With HSE06 hybrid DFT, we obtain for As on Si's site next to C on O's site in α-quartz SiO2 in P3221 (net spin 0 μB at charge -1 and 1 μB at charge -2, in a metastable form at charge -1) (remark: it has rearranged away from the named sites; one charge is never the lowest (negative U); the pair isn't bound at some charges; such energies were too low in their lab check) a vertical optical transition energy for electron ionization at q = -2 of 3.07 eV and a vertical emission energy for radiative capture of a hole by the defect in charge state -2 of 4.75 eV.

Calculations on the reaction Si-O + NH3 → Si-NH2 + H-O of one molecule with one Si-O bond in amorphous CaMgSi2O6 (at one 1.6 Å bond picked as typical, with the attacked Si bonded to 4 O, and the leaving O to 1 Si, 1 Mg and 1 Ca at angles of 118° and 144° to the bond, before the molecule comes) with r²SCAN+rVV10 (remark: a learned potential made the glass) yield a q_Bader(attacked Si) of 3.22 e and a Bader effective charge of the departing O atom of -1.62 e.

With r2SCAN meta-GGA, we obtain for Ge-doped AlSb (F-43m, 6.25% of Al sites substituted, 1.1×10²¹ cm⁻³) (periodic array of neutral dopants, at the undoped r2SCAN+rVV10 lattice, site symmetry -43m) (remark: not checked against measurements) a mean bond distance between the germanium atom and its first neighbours of 2.725 Å, a Ge displacement from the substitutional site of 0.00 Å and a ⟨dNN⟩ of the replaced atom in the pure host of 2.667 Å.

With harmonic transition-state theory on RPBE//rev-vdW-DF2, we obtain for the elementary step CH3CH(CH3)NCCH2* → CH3C(CH3)NCCH2* + H* on the Al/Cu-terminated η2-CuAl(001) surface, with cell axes ordered b < c < a a log10 kf(200 °C) in s⁻¹ of 3.9, a log10 kf(300 °C) in s⁻¹ of 5.6, a log10 kf(400 °C) in s⁻¹ of 6.8, a log10 of the site-normalized backward rate constant in s⁻¹ at unit coverages, 300 °C of 9.2 and a log₁₀ of the surface reaction probability per collision from the gas phase at 300 °C of -1.1.

With LAK ΔSCF on r²SCAN geometries, we obtain for an O atom (neighbours Ga at 1.82 Å (which has 4 O), In at 2.21 Å (7 O), In at 2.22 Å (5 O); 2.97 Å from the defect) at an O vacancy (charge 0; the missing O was bonded to 1 In and 2 Ga; nearest metals In at 1.7 Å, Ga at 1.8 Å, Ga at 2.8 Å, Ga at 3.1 Å and In at 3.3 Å) in amorphous oxide of In and Ga in the atomic ratio 1:2 (remark: not checked against measurements; a learned potential made the glass; includes a lasting rearrangement of the glass) an O 1s BE shift vs. mean O BE of the defect-free film of -0.84 eV.

With r²SCAN+rVV10, we obtain for α-PbO2-type TiO2 with 1 Y for Ti and 1 Sb for Ti in 16 formula units (lowest arrangement found, stress-free, space group P1) (remark: not checked against measurements; the α-PbO2-type cell's phonons weren't tested) a smallest unit cell dimension of 4.594 Å, a middle lattice parameter of 4.943 Å, a max(a, b, c) of 5.530 Å, a volume per f.u. of 31.39 Å³ and a largest atomic shift from an ideal position of 0.33 Å.

Calculations on a Mn-for-Ga substitution (Mn_Ga) in cubic ordered Ga0.25Al0.75P in P-43m, #215 (an ordered alloy) with r²SCAN with HSE06 band edges (remark: this method missed its lab check) yield a most positive thermodynamically stable charge state of 1 e and a q_min (lowest stable charge state) of -1 e.

With LAK on r²SCAN geometries, we obtain for an O atom (bonded to 2 In and 2 Ga at 1.84 to 2.52 Å) in amorphous oxide of In and Ga in the atomic ratio 2:1 (defect-free, quenched sample 8) (remark: such values missed their lab check; a learned potential made the glass) a ¹⁷O quadrupolar coupling constant C_Q of -3.80 MHz.

With r2SCAN meta-GGA, we obtain for a B–Ca defect pair (B_Al–Ca_Al) in wurtzite AlN (charge -1, Cs symmetry, atom: the defect's B, with 3 N as neighbours) an Einstein frequency along the stiffest axis (all other atoms fixed) of 928 cm⁻¹, an Einstein-oscillator wavenumber ν̃_E for one atom vibrating along its second-stiffest axis in an otherwise rigid lattice of 751 cm⁻¹ and a single-atom vibrational frequency in the softest direction with all other atoms frozen of 558 cm⁻¹.

With LAK on r²SCAN geometries, we obtain for a Zn atom (neighbours O at 2.00, 2.03, 2.07, 2.08 and 2.08 Å; nearest metal Zn at 2.95 Å; 2.66 Å from the defect) at interstitial H (charge +1; as a hydroxyl; nearest metals Zn at 2.4 Å, Zn at 2.5 Å, Zn at 2.7 Å, Zn at 2.8 Å and Ga at 3.1 Å) in amorphous In-Ga-Zn-O (In:Ga:Zn = 3:1:2) (remark: such values missed their lab check; a learned potential made the glass) a ⁶⁷Zn quadrupolar coupling constant C_Q of -17.3 MHz and an asymmetry parameter η of the electric field gradient tensor of 0.68.

Calculations on Zn-segregated Mo(110)/TiN(001) coincidence interface (most stable site, one solute atom per 0.84 nm², matched at 12:10 surface cells, rotated by 26.2°, TiN strained by -1.9% and -4.1%) with r2SCAN meta-GGA (remark: an idealized interface, with no sites tried inside the TiN) yield a solute-to-nearest-Mo distance for the Zn solute of 2.50 Å, a solute-to-nearest-Ti distance for the Zn solute of 2.55 Å, a solute-to-nearest-N distance for the Zn solute of 3.35 Å, a Bader partial charge of the Zn impurity atom of -0.74 e and a Voronoi atomic volume of segregated Zn of 13.7 Å³.

With r2SCAN meta-GGA, we obtain for Ti substituting for Si at the coincidence interface of tetragonal MoSi2(110) with Ti-terminated TiN(111) (one solute atom per 0.71 nm², matched at 4:9 surface cells, rotated by 0.1°, TiN strained by 0.9% and 0.6%) (remark: not checked against measurements; an idealized interface, with no sites tried inside the TiN) an energy change on moving the solute from a substitutional site in bulk MoSi2 to the most stable segregation site of -0.62 eV.

With HSE06 on r²SCAN+rVV10 geometries, we obtain for an (100)-oriented 180° domain boundary in polar orthorhombic HfO2, space group Pca2_1 (with the tetragonal pattern kept and the polar layers shifted by half a cell, at -2% biaxial strain across the polar axis) (remark: not checked against measurements; no true barrier, as the top lies below an end in this method) an Eb for whole-wall migration by one step, oxygen staying within its cation tetrahedron of -2.6 mJ/m².

With r²SCAN ΔSCF on r²SCAN+rVV10 geometries, we obtain for a Cl atom (bonded to B) of intact adsorbed BCl3 on (0001) face of wurtzite-structure ZnO after hydroxylation, carrying 5.6 OH bridges per nm² (coverage 0.92 per nm²) (remark: its lab check passed, but had no case like this; the slab has an unscreened polarization field; the slab's own field lowers the top's lines by roughly 0.2 eV against the substrate's; at best metastable, as a reacted form is lower; a bond of the surface opens) a binding energy Eb of the chlorine 2p3/2 level with respect to the vacuum level of the surface without adsorbates (calibrated to one measured line) of 202.10 eV.

With optB88-vdW//rev-vdW-DF2, we obtain for TaCl5 on the CH3CH(CH2)CH3-modified Al3Ta(110) slab (aluminum termination, initial CH3CH(CH2)CH3 surface density 3.6 per nm²) (1.4 nm² cell) (remark: a rough estimate, and no saddle; the path's top lies elsewhere) an E_barrier for adlayer penetration, from the gas phase of 0.50 eV.

With r2SCAN meta-GGA, we obtain for the B_C defect near the polar-face SiO2/4H-SiC interface (6.4 Å into the 4H-SiC from interface 1, the Si face, (0001), of 4H-SiC against SiO2) (remark: one site in one model; shallow levels aren't counted) a lowest-formation-energy charge state with the Fermi level at the valence band edge of 4H-SiC of 0.00 e and a stable charge q for a Fermi energy at the 4H-SiC conduction-band edge of -1 e.

Calculations on the reaction NH2N(CH3)2(g) → NH2* + N(CH3)2* (dissociative adsorption; NH2 goes to the N atom and N(CH3)2 to the Ga atom) at two top atoms that face each other across a trough (bare Ga and bare N) on clean GaN(10-10) surface (1.32 nm² cell) with r²SCAN+rVV10 yield a new N-N bond length in the product of 1.50 Å and a length of the newly formed N-Ga bond in the product of 1.90 Å.

With HSE06+rVV10 on r²SCAN+rVV10 geometries, we obtain for one Sc atom on free-standing monolayer 1T-PtS2 with two S vacancies, one in each face and as close as they can be (where it lands, in a periodic sheet of 46 atoms) a HOMO energy referenced to vacuum at the atom-bearing face of -5.67 eV and an energy of the lowest unoccupied state referenced to the atom-side vacuum level of -4.79 eV.

Calculations on Os diffusion via vacancies in hexagonal TaN (tantalum nitride) in P-6m2, #187 (on N's site, paired with a vacancy of N, rich limits set by the pure elements or spontaneous vacancies, ignoring other compounds) with RPBE on r²SCAN geometries (remark: the same calculation in r2SCAN missed its lab check; may not be converged with the cell's size; diffusion in real samples may be far faster) yield an Ea for diffusion, equilibrium cv, Ta-rich of 3.59 eV and an Ea for diffusion, equilibrium cv, N-rich of 5.48 eV.

Calculations on cubic NbN (niobium nitride) in Fm-3m, #225 (in shear on (111) along [-1-12], other stresses relaxed) with r2SCAN meta-GGA (remark: in r2SCAN the structure is unstable, or nearly so, even before it's strained) yield a relative volume change at 35% shear strain of 5.2 %.

Calculations on a Ga atom (bonded to 4 O; 3.64 Å from the defect) at an O vacancy holding two H (charge 0; as two H on metals; the missing O was bonded to 3 Ga; nearest metals Ga at 1.6 Å, Ga at 2.1 Å, Ga at 2.4 Å, In at 3.3 Å and Ga at 3.4 Å) in amorphous oxide of In and Ga in the atomic ratio 1:1 with r2SCAN meta-GGA (remark: such values missed their lab check; a learned potential made the glass; includes a lasting rearrangement of the glass) yield a ⁷¹Ga quadrupolar coupling constant C_Q of 16.6 MHz and an asymmetry parameter η of the electric field gradient tensor of 0.42.

Calculations on a N–F defect pair (N_O–F_i) in monoclinic ZrO2 (charge -1, spin 1/2, on the O site with 3 Zr at a mean 2.09 Å, about C1 symmetry, nucleus: Zr with 7 O at 2.05 to 2.29 Å, 4.4 Å from the atom with the most spin) with r²SCAN on HSE06 geometries (remark: this charge is never the stable one; the isotropic part is numerically unsure by about 3 MHz; the isotropic part lacks core polarization; in a test radical the isotropic part was over 25% off the all-electron value) yield a ⁹¹Zr Fermi contact term A_iso of -5.41 MHz.

With r²SCAN with HSE06 band edges, we obtain for a Nb-for-Pb substitution (Nb_Pb) in orthorhombic PbZrO3 (lead zirconium oxide) in Pbam, #55 (on the 4h site with 8 O neighbours at a mean 2.73 Å, in the growth that favours it most, with chemical potentials relative to the elements of -4.46 eV for Nb and 0 eV for Pb) (remark: not checked against measurements) an energy of formation for net charge -3 with the electron chemical potential at the VBM of 15.95 eV, an energy of formation for net charge -4 with the electron chemical potential at the VBM of 19.50 eV and a formation energy (EF = Eg/2) of 1.80 eV.

Calculations on the reaction TaBr5* + H* → TaBr4* + HBr* on Si-terminated TaSi2(10-12) precovered with 13.8 H per nm² (1.53 nm² cell) with harmonic transition-state theory on r²SCAN+rVV10//rev-vdW-DF2 (remark: the same calculation in rev-vdW-DF2 missed its lab check on clean surfaces' barriers; it may split as it lands; the surface itself rearranges; the barrier may be too high, as the path starts above the reactants' lowest state; the layer rearranges into a higher form than its reference, and a lower one may exist; may be too fast, as any rise to the separated fragments isn't counted) yield a log10 of the forward rate constant in s⁻¹ at 200 °C, per site at unit coverages of -2.7, a log10 of the forward rate constant in s⁻¹ at 300 °C, per site at unit coverages of 0.2 and a log10 of the forward rate constant in s⁻¹ at 400 °C, per site at unit coverages of 2.2.

With rev-vdW-DF2, we obtain for (CH3)3CNH2 adsorbed on (111)-oriented iridium after prior adsorption of 1.9 C₅H₅ groups per nm² (1.61 nm² cell) (remark: this method missed its lab check on clean surfaces; the layer has a lower arrangement that the search missed; the clean surface's cell may differ in width) a change in adsorption energy relative to the clean surface (positive = weaker binding) of 0.25 eV.

With r2SCAN meta-GGA, we obtain for a regular silicon-silicon bond with extra nitrogen close to the interface between SiO2 and Si(001) (model 3) (1.6 Å into the Si from interface 1) (remark: one site in one model; one charge is only metastable; the defect moves or rebonds away from this site; its rebonding leaves an atom further out short of a bond; the same calculation in HSE06 missed its lab check) an ε(+1/0) − E_VBM, Si of 0.93 eV.

With PBEsol on r²SCAN geometries, we obtain for amorphous TaC with one added V atom (relaxed from the largest voids, mean over sites) (remark: the same calculation in r2SCAN missed its lab check; a learned potential made the glass; an estimate, as the glass settled further at some sites; the glass settled further at some sites; single hops understate the barrier to diffusion) a saddle-point energy of the lowest-barrier hop relative to bulk V of 0.18 eV.

Calculations on the reaction Hf(acac)3* + F* + Hacac(g) → Hf(acac)4* + HF(g) at a top Hf atom (originally bonded to 6 F) on HfF4(-111) facet (1.78 nm² cell) with ωB97M-V//r²SCAN+rVV10 (remark: not checked against measurements; a state may be metastable; crowded by its periodic images) yield a ΔE_uptake of the ligand of 0.12 eV.

Calculations on a Ga atom (bonded to 5 O; 3.39 Å from the defect) at an O vacancy with two H 2.7 and 4.2 Å away (charge +2; as one H on metal and a hydroxyl; the missing O was bonded to 3 Ga; the metals nearest to the vacant site are Ga at 2.0 Å, Ga at 2.1 Å, Ga at 2.4 Å, Ga at 2.8 Å and Ga at 3.4 Å) in amorphous Ga-Zn oxide (Ga:Zn = 5:1) with r2SCAN meta-GGA (remark: not checked against measurements; a learned potential made the glass; without the cell's charged background, about 0.2 eV higher per unit of positive charge; with the core hole its sign may differ) yield an initial-state ΔBE(Ga 1s) vs. the Ga mean in the defect-free film of -0.37 eV and a defect-induced initial-state shift in the Ga 1s binding energy of the same atom of -0.14 eV.

With LAK on r²SCAN geometries, we obtain for an O atom (bonded to 3 In and 1 Zn; 3.67 Å from the defect) at an O vacancy (charge +2; the missing O was bonded to 3 In and 1 Ga; nearest metals In at 2.4 Å, In at 2.5 Å, Ga at 2.6 Å, In at 2.8 Å and Zn at 3.4 Å) in amorphous In-Ga-Zn oxide (In:Ga:Zn = 5:1:6) (remark: such values missed their lab check; a learned potential made the glass) a ¹⁷O quadrupolar coupling constant C_Q of -2.14 MHz.

Calculations on an O atom (bonded to 2 Ga and 1 Zn; 2.86 Å from the defect) at interstitial H (charge -1; as a hydroxyl; nearest metals Ga at 2.3 Å, Zn at 2.4 Å, Zn at 2.6 Å, Zn at 2.7 Å and Zn at 3.0 Å) in amorphous Ga-Zn oxide (Ga:Zn = 1:2) with r2SCAN meta-GGA (remark: such values missed their lab check; a learned potential made the glass; metals trap two of the electrons, and in HSE06 such forms are almost never as stable as charge +1; includes a lasting rearrangement of the glass) yield a ¹⁷O quadrupolar coupling constant C_Q of 5.42 MHz and an asymmetry parameter η of the electric field gradient tensor of 0.39.

With DD-RSH-CAM, we obtain for W on Ba's site in rhombohedral BaTiO3 in R3m (remark: this charge state isn't settled) a shortest W–O bond length, q = +4 of 1.67 Å, an off-center distance of the W dopant, charge state +4 of 1.10 Å, a shortest W–O bond length, q = +3 of 1.68 Å, an off-center distance of the W dopant, charge state +3 of 1.01 Å, a shortest W–O bond length, q = +2 of 1.88 Å and an off-center distance of the W dopant, charge state +2 of 1.35 Å.